We ran LAK on GaY2ScN4 [#65] and found that its calculated band gap is 1.2 eV.
We ran GW (G0W0@r2SCAN) on CS2 [Cmce] and found that its calculated band gap is 6.2 eV.
We ran r2SCAN on Al2SSeTe [#8] (with the lattice vectors of Ga2SSeTe) and found that its calculated band gap is 1.7 eV.
When Bi3Ca7O2 [#139] is calculated with PBEsol, the calculated band gap is 0.0 eV.
When Ta2SnS4Se2 [P3m1] (+1.2% biaxial strain in the (0001) plane) is calculated with r2SCAN+D3(BJ), the calculated band gap is 0.0 eV.
When NiAgCu2 [P2/m] (+2% biaxial strain in the (100) plane, other dimensions held) is calculated with SCAN, the calculated band gap is 0.0 eV.
When CdGeIn2O5 [P3m1] is calculated with revM11, the calculated band gap is 6.1 eV.
We ran MS-PBEl on Ir2BaB2 [#139] and found that its calculated band gap is 0.0 eV.
We ran HSE06 on HgIrSe4 [#10] (with the lattice vectors of IrHgS4) and found that its calculated band gap is 0.0 eV.
We ran MVS on Al3RhMg2 [#166] (at p = 5 GPa) and found that its calculated band gap is 0.0 eV.
We ran MN15 on Ba2CuInO3S [P4/nmm] (+1.5% shear strain between [110] and [001]) (remark: doubtful: the cells may differ in a second way, such as a distortion that only some of them made, so their differences needn't come from the stated change) and found that its calculated band gap is 3.4 eV.
We ran r2SCAN on MoCr2S2Se4 [#156] and found that its calculated band gap is 0.6 eV.